Simulation summary

Hg4ZnSe5 (R3m), +1% biaxial strain in the (0001) plane
functional: GGA-PBEsol
strain normal to the (0001) plane: -0.849 %

SnReS<sub>2</sub>Se<sub>2</sub> (#156), +0.5% (0001) biaxial strain
functional: PBE+D3(BJ)
strain normal to the (0001) plane: -0.286 %

ZrMoN2 (P-6m2), +3% biaxial strain in the (0001) plane
functional: GGA-PBEsol
strain normal to the (0001) plane: -1.572 %

2H-NbSe<sub>2</sub> (#194), -1% (0001) biaxial strain
functional: r2SCAN+D3(BJ)
strain normal to the (0001) plane: 0.632 %

TiNb<sub>3</sub>C<sub>2</sub>N<sub>2</sub> (#156), +1% (0001) biaxial strain
functional: r²SCAN
strain normal to the (0001) plane: -0.300 %

wurtzite GaAs (P63mc), -1.5% biaxial strain in the (0001) plane
functional: GGA-PBE
strain normal to the (0001) plane: 0.535 %

Nb2SSe3 (P-6m2), +0.5% biaxial strain in the (0001) plane
functional: PBE+D3(BJ)
strain normal to the (0001) plane: -0.231 %

InGaPSb (#156), -2.4% (0001) biaxial strain
functional: GGA-PBEsol
strain normal to the (0001) plane: 1.155 %

Ga<sub>5</sub>P<sub>2</sub>As<sub>2</sub>Sb (#160), -3% (0001) biaxial strain
functional: GGA-PBE
strain normal to the (0001) plane: 1.544 %

CdHgZn<sub>2</sub>S<sub>4</sub> (#156), +1.2% (0001) biaxial strain
functional: GGA-PBEsol
strain normal to the (0001) plane: -0.882 %

MoP (#194), +1% (0001) biaxial strain
functional: GGA-PBEsol
strain normal to the (0001) plane: -0.665 %

WMoSe3Te (P3m1), -2.4% biaxial strain in the (0001) plane
functional: r2SCAN+D3(BJ)
strain normal to the (0001) plane: 1.083 %